Simulation summary

1. amorphous SiO2 with 4.1 OH per nm², C atom (bonded to 3 H and In; C-In 2.18 Å; one of 2 alike) of intact adsorbed InMe3, coverage 0.69 per nm²: r²SCAN on r²SCAN+rVV10 geometries (remark: one small patch, and a learned potential made the glass; the surface is metastable, as it has a lower form) ground-state q_Bader(C) -0.39 e, q_Bader(C) with the core hole (hole charge included) -1.23 e, adsorbate's uptake of Bader electrons in response to core ionisation (overstates the charge transfer) 0.08
2. cubic strontium titanium oxide (Pm3̄m, cubic), Cu_Sr center: r²SCAN with HSE06 band edges (remark: such peaks were too low in GaN; this method missed its lab check on levels) peak emission energy Eem for electron capture at charge +1 (if radiative) 0.93 eV
3. ZnInGaO4 (R3m), interstitial Li: DD-RSH-CAM + a hydrogenic model with r²SCAN's band mass (remark: a lower state may be missing; the host's gap may be too wide; this method missed its lab check) ε(0/+) − Ev 4.44 eV, Ec − ε(0/+) 0.03 eV
4. BBB adsorbed at the Ni-terminated (100) face of δ-Ni₂Si, with axes b < a < c: RPBE//rev-vdW-DF2 (remark: the same calculation in rev-vdW-DF2 missed its lab check) ΔE_form (ref. BH₃(g) and H₂(g)) -1.51 eV
5. amorphous InGaZnO_x (In/Ga/Zn molar ratio 4/1/1), In atom (bonded to 5 O; 3.27 Å from the defect) at an O vacancy holding two H (charge 0; as two H on metals; the missing O was bonded to 4 In; nearest metals In at 2.2 Å, In at 2.2 Å, In at 2.2 Å, In at 2.3 Å and In at 3.7 Å): r2SCAN meta-GGA (remark: not checked against measurements; a learned potential made the glass; includes a lasting rearrangement of the glass; with the core hole its sign may differ) initial-state In 1s core-level binding energy shift relative to the In average in the defect-free film 0.45 eV, initial-state indium 1s core-electron binding energy minus that of the same atom without the defect -0.08 eV
6. TiO₂ in the rutile structure with Zr occupying 1 of the Ti sites in 8 formula units, (110) film at -2% biaxial strain, space group Imm2: DFT (PBEsol) (remark: not checked against measurements; for one orientation of the dopants) energy of the strained cell relative to the stress-free cell 35.8 meV per formula unit, in-plane stress (σxx + σyy)/2 (tensile positive) -9.7 GPa
7. gaseous Zr(NHMe)4, name: tetrakis(methylamido)zirconium: B2GP-PLYP-D3(BJ)//ωB97X-D3(BJ) (remark: not checked against measurements) ionisation energy (vertical) 8.00 eV, adiabatic IE 7.18 eV
8. second intermediate formed during Si–N scission of SiF₃-N(SiH₃)₂ (Si3N4 cluster model) by aqueous H₂SO₄, 3 further explicit waters, etchant at 1 mol/L, its parts already together, associative path; at this point: adduct: B3LYP-D4/C-PCM interatomic distance r(Si-N) for the bond to the departing group 1.850 Å, d(Si–O) of the new bond 1.691 Å, angle between the newly bound group and the leaving group at the reaction center 117 °
9. the reaction Mo((CH3)3CN)2(N(CH3)2)2* + O* → Mo(CH3C(CH2)(CH3)N)((CH3)3CN)(N(CH3)2)2* + OH* on Mo(111): harmonic transition-state theory on optB88-vdW//rev-vdW-DF2 (remark: the same calculation in rev-vdW-DF2 missed its lab check on barriers) lg(kf/s⁻¹) at 200 °C, site-normalised, unit coverages 5.1, lg(kf/s⁻¹) at 300 °C, site-normalised, unit coverages 6.4, lg(kf/s⁻¹) at 400 °C, site-normalised, unit coverages 7.4, log₁₀(k_−1/s⁻¹), reverse step, per site with θ = 1 for each reacting adsorbate, T = 300 °C 8.6
10. gaseous Ni(CH3N(CH3)CH2C(CH3)O)(dmap), dmap: 1-dimethylamino-2-propoxide: ωB97M-V//ωB97X-D3(BJ) GS spin multiplicity 2
11. (0001)-oriented LaF₃ surface, ligand transfer F* + Al(CH3)3 → CH3* + AlF(CH3)2, which hands CH3 to a top La atom (originally bonded to 9 F), simulation cell with a 1.33 nm² cross-section parallel to the surface: RPBE//r²SCAN+rVV10 (remark: r2SCAN+rVV10 missed its lab check on barriers; a higher saddle may lie on the way; a lower path may exist; the ligand ends on another atom) overall barrier including desorption (largest rise from any state to a later one) 1.50 eV
12. Lu substituting for Ga at the 180° domain wall on (101̄0) in wurtzite GaN, zigzag IDB*, defect charge 0 e, 1 defect/99 Å² of domain wall: HSE06 on r²SCAN+rVV10 geometries (remark: not checked against measurements) defect binding energy at the domain wall, where positive values favour binding 0.096 eV, abs(E_domain 1 − E_domain 2) of the defect 0.000 eV
13. interstitial Ir in amorphous Ti₃₅Al₁₅N₅₀, relaxed from the largest voids, site-averaged: RPBE on r²SCAN geometries (remark: not checked against measurements; a learned potential made the glass) E_sol vs. bulk Ir 1.03 eV
14. 4H-silicon carbide, O_C–V_C center, 4H polytype, charge +1, spin 1/2, on the hexagonal site of C and the quasi-cubic site of C, about Cs symmetry, nucleus: Si with 2 C at 2.02 to 2.03 Å and 3 Si at 2.35 to 2.63 Å, 2.62 Å from the atom with the most spin: PBEsol on HSE06 geometries (remark: the isotropic part lacks core polarization) ²⁹Si isotropic hyperfine coupling constant 39.4 MHz, anisotropic ²⁹Si hyperfine constant b (A∥ = a + 2b) -6.88 MHz
15. NCO⁻ + Zn(NCO) fragmentation channel of gas-phase Zn(NCO)₂⁻: ωB97M-V//ωB97X-D3(BJ) (remark: not checked against measurements) dissociation energy D_0 2.18 eV
16. N_O with added H near the a-HfO₂/a-InGaZn₄O₇ interface, a-InGaZn₄O₇ side of interface 1, d = 2.7 Å: TASK (remark: one site in one model; a metastable level in HSE06; the passivant doesn't stay bonded at the defect; includes a wider rearrangement of the stack; its depth differs with its charge; the same calculation in HSE06 missed its lab check) thermodynamic charge-state transition energy (+4/+3) measured from the valence band top of amorphous InGaZn₄O₇ 1.22 eV
17. gaseous MoOCl3: ωB97X-D3(BJ) dipole moment μ 0.93 D
18. C15 ScIr2 (Fd-3m), r2SCAN structure: r²SCAN with spin–orbit coupling + Boltzmann transport with a constant mean free path (remark: the same calculation in r2SCAN missed its lab check; the lattice has imaginary phonons at 295 K in one or more functionals; the mean Hall coefficient's sign depends on the scattering that is assumed) low-field Hall coefficient R0 at T = 295 K -1.14 ×10⁻¹⁰ m³/C
19. gaseous BBr3(NMe3): PBE0-D3(BJ) electric dipole moment 6.59 D, energy of the highest occupied molecular orbital -7.20 eV, computed HOMO-LUMO energy gap 6.66 eV, vibrational zero-point energy 345.4 kJ mol⁻¹, entropy at 298 K and standard pressure 426 J/(mol K), harmonic wavenumber of the most intense infrared absorption 711 cm⁻¹
20. wurtzite gallium(III) nitride, Mg_Ga center, charge 0, spin 1/2, about C1 symmetry, nucleus: N with 3 Ga at 1.90 to 1.91 Å and 1 Mg at 2.05 Å, with the most spin, mean of 2 alike: DD-PBE0 on HSE06 geometries (remark: may not be the lowest state of this charge; the cell is far too small for this state) isotropic hyperfine parameter A_iso of ¹⁴N 1.20 MHz, ¹⁴N anisotropic hyperfine constant b (A∥ = a + 2b) 2.51 MHz, ¹⁴N nuclear quadrupole coupling constant -1.63 MHz, spin density integrated over the atom's Voronoi cell 0.047 electrons
21. gaseous [AlH2(OMe)]2: PBE0-D3(BJ) electric dipole moment 0.02 D, energy of the highest occupied molecular orbital -7.67 eV, computed HOMO-LUMO energy gap 7.08 eV, vibrational zero-point energy 301.7 kJ mol⁻¹, entropy at 298 K and standard pressure 398 J/(mol K), harmonic wavenumber of the most intense infrared absorption 1904 cm⁻¹
22. gas-phase EI fragmentation SiH₂I + e⁻ → [SiH₂]⁺ + I + 2e⁻: r²SCAN-D4//ωB97X-D3(BJ) (remark: not checked against measurements) Eth (thermochemical, 0 K) 11.52 eV
23. a parallel bilayer of SnS2 in AbC AbC stacking, sites lettered from the bottom, anions in capitals: optB86b-vdW (remark: not checked against measurements) VBM relative to the vacuum level above -6.861 eV, conduction band edge Ec relative to the vacuum level on the upper side -5.430 eV
24. an interstitial O2 molecule in amorphous In-Zn oxide (In:Zn = 5:1), charge -1, as a superoxide ion, with O bonded to In at 2.31 Å, In at 2.39 Å, and O bonded to In at 2.35 Å: r2SCAN meta-GGA (remark: a learned potential made the glass; in a larger cell the conduction band may take its electrons) internuclear separation of the bonded O–O pair 1.318 Å, highest defect-mode frequency in the harmonic, fixed-host approximation 1182 cm⁻¹, mean Bader atomic charge QB of the specified O atoms -0.39 e
25. elementary step AlH(CH₃)₂Br* + * → Al(CH₃)₂Br* + H* on Al₃Ti(110) with Al termination: harmonic transition-state theory on r²SCAN+rVV10//rev-vdW-DF2 (remark: the same calculation in rev-vdW-DF2 missed its lab check on barriers; an adsorbate has partly split) log₁₀(k_−1/s⁻¹), reverse step, per site with θ = 1 for each reacting adsorbate, T = 300 °C 13.1
26. gas-phase dissociative ionization e⁻ + VO(OiPr) → VO⁺ + OiPr + 2 e⁻: ωB97M-V//ωB97X-D3(BJ) (remark: not checked against measurements) Eth (thermochemical, 0 K) 11.29 eV
27. the reaction EtCpH* → (EtCp)* + H* on Ru(10-15), EtCpH: 1-ethylcyclopentadiene: harmonic transition-state theory on rev-vdW-DF2 (remark: this method missed its lab check on barriers) log10 of the forward rate constant in s⁻¹ at 200 °C 8.8, log10 of the forward rate constant in s⁻¹ at 300 °C 9.6, log10 of the forward rate constant in s⁻¹ at 400 °C 10.2, log₁₀(k_−1/s⁻¹), reverse step, per site with θ = 1 for each reacting adsorbate, T = 300 °C 4.6, log10 of the reaction probability per incident gas molecule at 300 °C 0.0
28. gaseous InMe3(PH3)⁺, doublet, cation of: trimethyl(phosphine)indium: ωB97X-D3(BJ) Hirshfeld atomic charge of In 0.60 e, least positive q_Hirshfeld on one Me ligand -0.07 e, most positive methyl ligand charge (Hirshfeld) 0.20 e, phosphine Hirshfeld charge 0.35 e, Hirshfeld spin population ρ_spin(In) 0.12, lowest methyl ligand spin population (Hirshfeld) 0.04
29. gaseous methanol (MeOH), O atom (bonded to H and C), free gas-phase molecule: r²SCAN+rVV10 d(O–H) 0.96 Å, d(O–C) 1.42 Å
30. β-silicon nitride (P6₃/m, hexagonal), Sb_Si center, charge 0, spin 1/2, about Cs symmetry, nucleus: Si with 4 N at 1.71 to 1.74 Å, 5.89 Å from the atom with the most spin, mean of 2 alike: HSE06 hybrid DFT (remark: this charge is never the stable one) spin density integrated over the atom's Voronoi cell 0.003 electrons, integrated s spin density inside the atomic PAW sphere 0.001 electrons, l = 1 component of the spin population in the atom's PAW sphere 0.001 electrons
31. hydrogen interstitial defect in amorphous In-Ga-Zn oxide of metal composition In:Ga:Zn = 2:1:3, q = -1, O–H group with O–In = 2.17, 2.24, 2.45 Å and H···O = 1.93 Å to the next O: r2SCAN meta-GGA (remark: a learned potential made the glass; this method's wavenumbers just missed their lab check) O-H stretching mode frequency (harmonic) 3468 cm⁻¹, r(O–H) 0.979 Å, q_Bader(H) 0.59 e
32. the aqueous cleavage of the Si-Si bond of SiH2-SiH2 in the ring SiH2(SiH2)3 (a cluster model of amorphous silicon) by F⁻, 3 further explicit waters, etchant at 1 mol/L, an alternative to the lowest path found, associative path: DLPNO-CCSD(T)/CBS//B3LYP-D4 plus ωB97M-V/SMD solvation (remark: this method missed its lab check) ΔG‡(25 °C, largest rise from reactants or any earlier minimum) 69.2 kJ mol⁻¹